the gas-phase abstraction pathway from SiBr4 + SiCl3 to SiBr3 + SiBrCl3 was studied in r²SCAN-D4//ωB97X-D3(BJ), where its reaction enthalpy at 298 K equals -15.9 kJ/mol.
Within PBE0-D3(BJ)//ωB97X-D3(BJ), the gas-phase reaction Ru(C2H5)Cp(CO)2 + C6H5OH → Ru(OC6H5)(C2H5)(CO)2 + CpH (second reactant: a molecular model of a phenolic hydroxyl; surface modeled: an oxidised carbon mask, or a resist) (remark: not checked against measurements; the new group bends back onto the metal, which a surface may not allow) is found to have a reaction enthalpy at 298 K of 142.5 kJ/mol.
Within ωB97M-V//ωB97X-D3(BJ), the gas-phase protolysis Rh(cod)Cp + CH3OH → Rh(CH3O)(cod) + CpH (cod: 1,5-cyclooctadiene) (remark: this method missed its lab check on transition metals' reaction enthalpies) is found to have a reaction enthalpy at 298 K of 162.0 kJ/mol, a Gibbs energy of reaction at 100 °C and 1 bar of 158.2 kJ/mol, a Gibbs energy of reaction at 200 °C and 1 bar of 157.0 kJ/mol, a Gibbs energy of reaction at 300 °C and 1 bar of 155.9 kJ/mol and a Gibbs energy of reaction at 400 °C and 1 bar of 154.7 kJ/mol.
Within CCSD(T)//ωB97X-D3(BJ), the oxo-transfer reaction Ni(CO)3 + N2O → NiO(CO)3 + N2 in the gas phase (remark: the same calculation in ωB97M-V missed its lab check on transition metals' reaction enthalpies; a large T1 diagnostic; a species has a lower, rearranged form) is found to have a reaction enthalpy at 298 K of -63.5 kJ/mol.
the gas-phase reaction InMe2(dmp) + H2O → InMe2(OH) + NMe2Pr (dmp: 3-dimethylaminopropyl) was studied in ωB97M-V//PBE0-D3(BJ) (remark: not checked against measurements), where its reaction enthalpy at 298 K equals 0.9 kJ/mol, its Gibbs energy of reaction at 298 K and 1 bar equals -16 kJ/mol, its Gibbs energy of reaction at 500 K and 1 bar equals -27 kJ/mol and its Gibbs energy of reaction at 700 K and 1 bar equals -37 kJ/mol.
the gas-phase reaction TiCl4 + NH3 → TiCl3(NH2) + HCl was studied in ωB97M-V//PBE0-D3(BJ) (remark: not checked against measurements), where its reaction enthalpy at 298 K equals 55.8 kJ/mol, its Gibbs energy of reaction at 298 K and 1 bar equals 48 kJ/mol, its Gibbs energy of reaction at 500 K and 1 bar equals 42 kJ/mol and its Gibbs energy of reaction at 700 K and 1 bar equals 35 kJ/mol.
Within CCSD(T)//PBE0-D3(BJ), the gas-phase reaction Ru(Me-amd)2(CO)2 + H2 → RuH(Me-amd)(CO)2 + HMe-amd (Me-amd: N,N'-dimethylacetamidinato) (remark: not checked against measurements) is found to have a reaction enthalpy at 298 K of 61.6 kJ/mol.
Within ωB97M-V//PBE0-D3(BJ), the gas-phase reaction MoCpMe(CO)3 + SiH4 → MoCpH(CO)3 + SiH3Me (remark: not checked against measurements) is found to have a reaction enthalpy at 298 K of -78.2 kJ/mol, a Gibbs energy of reaction at 298 K and 1 bar of -87 kJ/mol, a Gibbs energy of reaction at 500 K and 1 bar of -93 kJ/mol and a Gibbs energy of reaction at 700 K and 1 bar of -99 kJ/mol.
the gas-phase reaction cyclo[CH2CH2CH2CH2CH2CH2CH2CH2] → cyclo[CH2CH2CH2CH2CH2CH2CH2CH] + H was studied in r²SCAN+rVV10//PBE0-D3(BJ), where its reaction enthalpy at 298 K equals 366.6 kJ/mol.
the gas-phase reaction VCl4 + H2O → VCl3(OH) + HCl was studied in PBE0-D3(BJ) (remark: not checked against measurements), where its reaction enthalpy at 298 K equals 10.4 kJ/mol and its reaction entropy at 298 K and 1 bar equals 12 J/(mol K).
the gas-phase oxidative addition Ru(dmbd)(CO)2 + Si2H6 → Ru(SiH3)2(dmbd)(CO)2 (dmbd: 2,3-dimethylbutadiene) was studied in PW6B95-D3(BJ)//ωB97X-D3(BJ) (remark: the same calculation in ωB97M-V missed its lab check on transition metals' reaction enthalpies; the bond is only partly broken in the product), where its reaction enthalpy at 298 K equals -139.0 kJ/mol.
Within PBE0-D3(BJ)//ωB97X-D3(BJ), the gas-phase oxidative addition Ru(cod)(CO)2 + H2 → RuH2(cod)(CO)2 (cod: 1,5-cyclooctadiene) (remark: the same calculation in ωB97M-V missed its lab check on transition metals' reaction enthalpies) is found to have a reaction enthalpy at 298 K of -84.1 kJ/mol.